Sm-Zn-Tl compound SmZnTl (No. 194) by r²SCAN (remark: metallic, and in good metals electrons carry most of the heat) -> bulk over shear modulus 1.42, longitudinal sound speed 3.69 km/s, transverse sound speed 2.22 km/s, mean sound speed 2.46 km/s, Debye temperature 254 K, minimum lattice thermal conductivity 0.55 W/(m K)
silver zirconium fluoride (Ag2ZrF6) (No. 14) by r²SCAN -> bulk over shear modulus 3.44, longitudinal sound speed 2.31 km/s, transverse sound speed 1.06 km/s, mean sound speed 1.19 km/s, Debye temperature 138 K, minimum lattice thermal conductivity 0.37 W/(m K)
Heusler DyPd2In by r²SCAN (remark: metallic, and in good metals electrons carry most of the heat) -> bulk over shear modulus 3.32, longitudinal sound speed 3.91 km/s, transverse sound speed 1.81 km/s, mean sound speed 2.04 km/s, Debye temperature 227 K, minimum lattice thermal conductivity 0.59 W/(m K)
RaMnP2O7 (No. 2) by r²SCAN+U -> bulk over shear modulus 2.04, longitudinal sound speed 4.33 km/s, transverse sound speed 2.36 km/s, mean sound speed 2.63 km/s, Debye temperature 326 K, minimum lattice thermal conductivity 0.87 W/(m K)